{"formula": "triclinic Na6Mo10O33", "sg": "P-1", "xc": "r2SCAN0", "computed minimum direct energy gap [eV]": 5.71, "ρ [g/cm³]": 4.07, "decomposition energy ΔEd (compound minus competing phases) [meV/atom]": 15}
{"formula": "monoclinic Li3Ca2SbO6", "sg": "C2/m", "xc": "HSE", "computed minimum direct energy gap [eV]": 5.11, "ρ [g/cm³]": 3.80, "decomposition energy ΔEd (compound minus competing phases) [meV/atom]": 20}
{"formula": "tetragonal Mg4As2S", "sg": "I-42d", "xc": "HSE", "computed minimum direct energy gap [eV]": 1.82, "bandgap calculated with spin–orbit coupling (SOC) [eV]": 1.75, "ρ [g/cm³]": 3.53, "decomposition energy ΔEd (compound minus competing phases) [meV/atom]": 145}
{"formula": "orthorhombic CuGeAsTe", "sg": "Pca21", "xc": "HSE", "computed minimum direct energy gap [eV]": 0.37, "bandgap calculated with spin–orbit coupling (SOC) [eV]": 0.26}
{"formula": "orthorhombic TiNbSbO6", "sg": "Pna21", "xc": "HSE", "computed minimum direct energy gap [eV]": 3.29}
{"formula": "hexagonal RbYSe2", "sg": "P63/mmc", "xc": "HSE", "computed minimum direct energy gap [eV]": 3.62, "bandgap calculated with spin–orbit coupling (SOC) [eV]": 2.71}
{"formula": "orthorhombic SrCaPb", "sg": "Pnma", "xc": "HSE06+D3", "computed minimum direct energy gap [eV]": 0.53, "bandgap calculated with spin–orbit coupling (SOC) [eV]": 0.34, "ρ [g/cm³]": 5.53, "decomposition energy ΔEd (compound minus competing phases) [meV/atom]": -33}
{"formula": "orthorhombic CaY2S4", "sg": "Pnma", "xc": "HSE", "computed minimum direct energy gap [eV]": 2.42}
{"formula": "triclinic BaSrPrNbO6", "sg": "P-1", "xc": "HSE", "remark": "4f levels left out", "computed minimum direct energy gap [eV]": 4.75, "bandgap calculated with spin–orbit coupling (SOC) [eV]": 4.66}
{"formula": "orthorhombic Ti3GeO8", "sg": "C222", "xc": "HSE", "computed minimum direct energy gap [eV]": 3.97, "bandgap calculated with spin–orbit coupling (SOC) [eV]": 3.96}
{"formula": "orthorhombic Lu3B5O12", "sg": "Pmna", "xc": "HSE", "computed minimum direct energy gap [eV]": 7.25, "bandgap calculated with spin–orbit coupling (SOC) [eV]": 7.19, "ρ [g/cm³]": 7.07, "decomposition energy ΔEd (compound minus competing phases) [meV/atom]": 0}
{"formula": "PbGa2Te2Se2", "sg": "Pccn", "case": "no spin", "xc": "HSEsol", "computed minimum direct energy gap [eV]": 1.96, "ρ [g/cm³]": 6.27}